DFT results

[MACE-MPA-0 (machine-learned potential)] ordered Mg₀.₅Zn₀.₅Sc₂Se₄ (F4̄3m, no. 216), -3% biaxial strain in the (001) plane: strain-induced change in total energy = 9.579 meV/atom, avg. in-plane stress (+ = tension) = -2.084 GPa
[rev-vdW-DF2] PtPdSe₄ (P2₁/c, no. 14), -0.5% biaxial strain in the (001) plane: strain-induced change in total energy = 0.445 meV/atom, avg. in-plane stress (+ = tension) = -0.592 GPa
[BLYP] GaAlN2 (P3m1), +0.5% biaxial strain in the (0001) plane: strain-induced change in total energy = 0.692 meV/atom, avg. in-plane stress (+ = tension) = 2.047 GPa
[DFT-LDA] ordered GaTe₀.₂₅Se₀.₅S₀.₂₅ (P3m1, no. 156), -4.5% biaxial strain in the (0001) plane, other dimensions held: strain-induced change in total energy = 42.41 meV/atom, avg. in-plane stress (+ = tension) = -6.839 GPa
[MACE-MPA-0 (machine-learned potential)] ordered Mg₀.₇₅Cd₀.₁₂₅Zn₀.₁₂₅O (C2/m, no. 12), +2.25% uniaxial strain along [100], other dimensions held: strain-induced change in total energy = 4.571 meV/atom, axial stress under uniaxial loading (tensile positive) = 6.300 GPa
[Stillinger-Weber (force field)] ordered Cd₀.₈₇₅Zn₀.₁₂₅S (P3m1, no. 156), +1.6% biaxial strain in the (11-20) plane, other dimensions held: strain-induced change in total energy = 5.977 meV/atom, avg. in-plane stress (+ = tension) = 2.398 GPa
[PET-OMAD-S (machine-learned potential)] Ti₂HfCN₂ (P3m1, no. 156), +3% uniaxial strain along [0001]: strain-induced change in total energy = 9.791 meV/atom, axial stress under uniaxial loading (tensile positive) = 10.32 GPa
[GGA-PBE] Nb2O2F3 (C2/c), +1% biaxial strain in the (001) plane: strain-induced change in total energy = 1.359 meV/atom, avg. in-plane stress (+ = tension) = 1.679 GPa
[GGA-PBE] cubic ZrOS, +1.5% uniaxial strain along [111]: strain-induced change in total energy = 1.515 meV/atom, axial stress under uniaxial loading (tensile positive) = 2.032 GPa
[GGA-PBE] LuGaO3 (P63/mmc), -2.4% biaxial strain in the (11-20) plane, other dimensions held (remark: doubtful): strain-induced change in total energy = 18.51 meV/atom
[GGA-PBEsol] ordered In₀.₅Al₀.₅P₀.₅As₀.₅ (R3m, no. 160), +3% biaxial strain in the (0001) plane, other dimensions held: strain-induced change in total energy = 20.81 meV/atom, avg. in-plane stress (+ = tension) = 4.326 GPa
[PET-OMat-S (machine-learned potential)] Ta₃Ge₂Si₄ (C2, no. 5), +2% uniaxial strain along [100], other dimensions held: strain-induced change in total energy = 5.837 meV/atom, axial stress under uniaxial loading (tensile positive) = 5.853 GPa
[GGA-PBEsol] Ge₅Si (Imm2, no. 44), -1% uniaxial strain along [100]: strain-induced change in total energy = 0.938 meV/atom, axial stress under uniaxial loading (tensile positive) = -1.341 GPa
[PET-OMat-S (machine-learned potential)] InSb, +2% uniaxial strain along [001], other dimensions held: strain-induced change in total energy = 2.175 meV/atom, axial stress under uniaxial loading (tensile positive) = 0.918 GPa
[DFT-LDA] In3Ga3NAs5 (Pm), +1.6% uniaxial strain along [001]: strain-induced change in total energy = 2.216 meV/atom, axial stress under uniaxial loading (tensile positive) = 1.977 GPa
[PET-OMAD-S (machine-learned potential)] Li2TaNbO6 (R3), +1% uniaxial strain along [0001]: strain-induced change in total energy = 0.668 meV/atom, axial stress under uniaxial loading (tensile positive) = 2.036 GPa
[MACE-MPA-0 (machine-learned potential)] merenskyite (PdTe₂), -0.8% biaxial strain in the (0001) plane: strain-induced change in total energy = 1.007 meV/atom, avg. in-plane stress (+ = tension) = -0.800 GPa
[GGA-PBEsol] InB2AlP4 (Amm2), +1% uniaxial strain along [001]: strain-induced change in total energy = 0.894 meV/atom, axial stress under uniaxial loading (tensile positive) = 1.752 GPa
[rVV10] AgAsO₃ (C2/c, no. 15), +5.4% shear strain between [100] and [010] (remark: doubtful: it includes the strain energy of another functional's geometry): strain-induced change in total energy = 0.960 meV/atom
[PET-OMat-S (machine-learned potential)] NiAl₂ (C2/m, no. 12), -1.5% biaxial strain in the (001) plane: strain-induced change in total energy = 3.570 meV/atom, avg. in-plane stress (+ = tension) = -2.908 GPa
[GFN1-xTB (tight binding)] CuPt-ordered GaAlAs2 (R3m), +3.6% uniaxial strain along [0001], other dimensions held: strain-induced change in total energy = 9.605 meV/atom, axial stress under uniaxial loading (tensile positive) = 3.598 GPa
[GGA-PBEsol] ordered YSc₀.₅In₁.₅N₃ (C2, no. 5), +0.8% uniaxial strain along [001]: strain-induced change in total energy = 0.665 meV/atom, axial stress under uniaxial loading (tensile positive) = 2.108 GPa
[MACE-MPA-0+D3(BJ) (machine-learned potential)] GaAlO3 (Cm), +1% uniaxial strain along [010]: strain-induced change in total energy = 0.892 meV/atom, axial stress under uniaxial loading (tensile positive) = 2.821 GPa
[Stillinger-Weber (force field)] ordered ZnS₀.₅Se₀.₅ (Cm, no. 8), +3.6% shear strain between [001] and [010]: strain-induced change in total energy = 3.385 meV/atom, tangential stress = 1.399 GPa
[r²SCAN+SOC] SnSi₂CGe₂ (P3m1, no. 156), +2% biaxial strain in the (0001) plane, other dimensions held: strain-induced change in total energy = 11.04 meV/atom, avg. in-plane stress (+ = tension) = 4.343 GPa
[GGA-PBEsol] TiMoSi₄ (Amm2, no. 38), +2.4% biaxial strain in the (100) plane, other dimensions held (remark: doubtful): strain-induced change in total energy = 14.07 meV/atom
[MACE-MPA-0 (machine-learned potential)] ordered NiSi₀.₂₅Ge₀.₇₅ (Pm, no. 6), +2% biaxial strain in the (001) plane: strain-induced change in total energy = 6.123 meV/atom, avg. in-plane stress (+ = tension) = 3.588 GPa
[TPSS] 4H-Ge (P63/mmc), +2.4% biaxial strain in the (0001) plane (remark: doubtful): strain-induced change in total energy = 11.65 meV/atom
[PET-OMat-S (machine-learned potential)] GeSi₅C₆ (P31m, no. 157), +0.5% biaxial strain in the (10-10) plane: strain-induced change in total energy = 0.887 meV/atom, avg. in-plane stress (+ = tension) = 2.582 GPa
[GGA-PBE] Hf₃Sn₃N₈ (R3̄m, no. 166), +2% biaxial strain in the (11-20) plane: strain-induced change in total energy = 11.95 meV/atom, avg. in-plane stress (+ = tension) = 6.869 GPa
[PET-MAD-S 1.6+D3(BJ) (machine-learned potential)] V2O5 (P-1), +2% biaxial strain in the (100) plane: strain-induced change in total energy = 7.788 meV/atom, avg. in-plane stress (+ = tension) = 4.835 GPa
[PET-OMat-S (machine-learned potential)] CdZn3O4 (Cm), +1.2% biaxial strain in the (001) plane: strain-induced change in total energy = 1.796 meV/atom, avg. in-plane stress (+ = tension) = 1.754 GPa